Calculated properties

## Ga2In3Mg4 [C2/m, #12]
DFT-r2SCAN results
formation enthalpy: -0.11 eV/atom